Computed values

[Boltzmann equation in r2SCAN] Mg4ZnO5 (C2/m): relative coherence contribution to the lattice thermal conductivity at 300 K (r2SCAN) = 4.68 %, κL anisotropy (max/min) at 300 K from the r²SCAN phonon BTE = 1.80, minimum over directions of the lattice thermal conductivity κl at 300 K from r2SCAN Boltzmann transport = 11.35 W/(m·K), mean relative phonon linewidth at 300 K (r2SCAN) = 1.4 %, directionally averaged lattice thermal conductivity κL at 300 K from the r2SCAN phonon BTE = 15.92 W/(m·K)
[r2SCAN] CuPt-ordered Ga₀.₅Al₀.₅As (R3m): shear modulus G = 46 GPa, Young's modulus (Y) = 115 GPa
[r2SCAN] tetragonal Mo₅Nb₇ (P4/mmm): magnetic moment per atom = 0.00 μ_B/atom
[r2SCAN] orthorhombic Ga₃Sc₄Ge (Imm2): formation energy per atom = -0.75 eV per atom
[r2SCAN+DMFT at 600 K with a fixed double counting, paramagnetic, with an assumed rate for phonons] rhombohedral Co₂Fe₇Lu₃ (R3̄m): DMFT resistivity at 600 K = 100 uOhm cm
[Boltzmann equation in r2SCAN, with Sr's mass set to 40.1] hexagonal Sr₃BO₃P (P6₃/mmc), temperature: 300, mass of: Sr, mass: 40.1: orientation-averaged phonon thermal conductivity at 300 K from the Boltzmann transport equation using r²SCAN and a modified mass for one element = 4.24 W/(m·K), largest principal value of the r2SCAN BTE lattice thermal conductivity tensor at 300 K with the mass of one element artificially altered = 4.47 W/(m·K), κ_lat along the lowest-conductivity axis (T = 300 K, BTE, r²SCAN, mass of one atomic species changed) = 3.77 W/(m·K), ratio of maximum to minimum directional lattice thermal conductivity at 300 K from the Boltzmann transport equation with r2SCAN and an altered atomic mass for one element = 1.19, isotopically pure average lattice thermal conductivity at 300 K (r2SCAN, BTE, one element's mass changed) = 4.27 W/(m·K), mean relative phonon linewidth at 300 K (BTE, r2SCAN, one element's mass changed) = 1.47 %
[phonons alone in r2SCAN, at 300 K] orthorhombic ordered TiGe₀.₂₅Si₁.₇₅ (I2₁2₁2₁): mean free path of conduction electrons at 300 K with the r2SCAN meta-GGA = 10.6 nm
[r2SCAN] orthorhombic CoMoSi (Pnma): mean linear thermal expansion coefficient at 300 K within the full quasi-harmonic approximation (r2SCAN) = 6.0 ×10⁻⁶ K⁻¹, proportion of the positive part of the thermal expansion coefficient α at 300 K cancelled by phonons with Grüneisen parameter γ < 0, from the r2SCAN functional = 3 %
[r2SCAN+U] HgFe2O4 (Fd-3m): noncollinear (NCL) energy gain ΔE vs. the lowest collinear (CL) state = 0.0 meV per magnetic atom, non-collinear energy gain ΔE at fixed cell and atomic positions = 0.0 meV per magnetic atom, energy gain of noncoplanar order over the lowest coplanar or collinear state = 0.0 meV per magnetic atom, energy lowering from the trial's own spin structure to the most stable one found, whether collinear or non-collinear = 0.0 meV per magnetic atom, net magnetisation per magnetic atom with non-collinear spins allowed = 0.00 μ_B, magnetisation with non-collinear order allowed = 0.00 T
[r2SCAN+rVV10] triclinic Ga₂BaSiS₆ (P1): shear modulus G = 22 GPa, Young's modulus (Y) = 55 GPa
[r2SCAN+rVV10] orthorhombic CrMgO₄ (Cmcm), (011) facet, ISPIN = 1: ionization energy = 7.85 eV
[r2SCAN, without spin-orbit coupling, over all directions] zinc-blende GaN (F-43m): CBM effective mass = 0.18 m₀; vs observed: electron mass 0.15 m_e (zincblende, band edge)
[r2SCAN] cubic In₈Pd₆Li (Pm3̄m): mean atomic volume = 18.4 A^3/atom
[r2SCAN] tetragonal CuGdSb₂ (P4/nmm) (remark: the magnetic order is undecided): magnetic moment per atom = 0.00 μ_B/atom
[r2SCAN] AgSn2Sb3 (Cc): visible light transmittance of a film 200 nm thick = 0.00 %, quasi-static Q_LSPR (−ε1/ε2) at 555 nm = 0.00, reflectance R at λ = 555 nm = 42 %, polarization contrast in reflectance at 555 nm = 4 points
[r2SCAN] NaCaP (P-62m), (10-11) surface (remark: may be polar): surface energy γ = 0.72 J/m²
[r2SCAN] hexagonal AlFeY (P6̄2m): maximum local moment m_max = 2.57 μ_B, saturation magnetization = 0.06 T, absolute spin polarisation at the Fermi level = 12 %, lowest energy among non-FM spin configurations, referenced to FM = -114 meV per magnetic atom; vs observed: AlFeY (MgZn2 type, P63/mmc): saturation moment per atom 0.033 μB
[r2SCANh] rhombohedral HgP (R3̄m): theoretical smallest direct gap = 1.16 eV, theoretical Eg^SOC = 0.58 eV, mass per unit volume = 7.86 g/cm³
[G0W0@r2SCAN (with r2SCAN's spin-orbit coupling added)] orthorhombic Ta₂MgO₆ (Pnma): theoretical Eg^dir (G0W0+SOC) = 5.54 eV, theoretical difference between the direct and fundamental band gaps (G0W0+SOC) = 0.08 eV
[r2SCAN] La2Sn2O7 (Fd-3m): lattice thermal conductivity along the a axis at 300 K from the Boltzmann transport equation with r2SCAN = 7.33 W/(m·K), r2SCAN lattice thermal conductivity κL in the b direction at 300 K from the phonon Boltzmann equation = 7.33 W/(m·K), κph ∥ c (300 K, BTE, r2SCAN) = 7.33 W/(m·K), thermal-conductivity-weighted median phonon mean free path at 300 K from r2SCAN BTE calculations = 129.5 nm, isotopically pure average lattice thermal conductivity at 300 K (r2SCAN, BTE) = 7.37 W/(m·K), proportion of heat-carrying phonon scattering due to four-phonon interactions in an r2SCAN BTE calculation at 300 K = 6.2 %
[DD-RSH-CAM with spin-orbit coupling] ZnIn2GeN4 (I-42m): theoretical minimum direct energy gap less the fundamental gap with the dielectric-dependent range-separated hybrid DD-RSH-CAM = 0.00 eV
[r2SCAN with independent particles and HSE06's gap, at long wavelengths] orthorhombic Ti₃Bi₄O₁₂ (Aea2): static birefringence Δn (IPA) = 0.062, static refractive index in the independent-particle approximation = 2.38; vs observed: Ti3Bi4O12 (phase not stated): refractive index 2.6725 (at 589 nm)
[r2SCAN] cubic ThBa₆O₈ (Fm3̄m): magnetic moment per atom = 0.00 μ_B/atom
[r2SCAN] orthorhombic ZrZnN₂ (Pna2₁), (011) facet (remark: may be polar): surface energy γ = 1.72 J/m²
[r2SCAN] monoclinic In₂BaP₂ (P2₁/m), (102̄) facet: surface energy γ = 0.60 J/m²
[r2SCAN] CaFe2As2 (I4/mmm): shear modulus G = 23 GPa, Young's modulus (Y) = 63 GPa
[r2SCAN+rVV10] Sc2SiS (Cmcm): mean atomic volume = 17.8 A^3/atom
[r2SCAN] orthorhombic AcTmO₃ (Pnma): bulk modulus K = 151 GPa
[revTPSS] hexagonal Bi₃CuTi₅ (P6₃/mcm): mean atomic volume = 18.3 A^3/atom
[r2SCAN] rhombohedral AgSCN (R3m): λ (r2SCAN, 0.1 holes/atom) = 0.33, logarithmic average phonon frequency ω_log at 0.1 holes per atom in r2SCAN = 7.6 meV, anisotropic Tc at a doping of 0.1 holes per atom (r2SCAN) = 0.1 K, superconducting critical temperature Tc at a hole concentration of 0.1 per atom in r2SCAN = 0.0 K
[r2SCAN] La4AgTe3 (P2/c): thermal-conductivity-weighted median phonon mean free path at 300 K from r2SCAN BTE calculations = 29.8 nm, proportion of heat-carrying phonon scattering due to four-phonon interactions in an r2SCAN BTE calculation at 300 K = 13.5 %
[HSE06+D3] tetragonal ordered Cd₀.₅Zn₀.₅SnSb₂ (I4̄): mean atomic volume = 31.6 A^3/atom